DFT results

AcTeSe in P4bm, tetragonal | r2SCAN+rVV10 | cell volume per atom 31 Å³/atom
Zr2GaGeTe2 in P-4m2, tetragonal | r2SCAN+rVV10 | ΔEf -0.9 eV per atom
InBr in P4/nmm, tetragonal | r2SCAN | conduction-band density of states effective mass 0.63 mₑ | m*e along the lightest axis 0.21 mₑ | maximum directional electron effective mass 0.30 mₑ | splitting between the lowest and next conduction bands at the conduction band minimum 0.11 eV | density of states effective mass of holes mdh 0.56 mₑ | effective hole mass mh* along the direction of smallest mass 0.27 mₑ
RhThP in I41md, tetragonal | r2SCAN | magnetic moment 0.0 μB per atom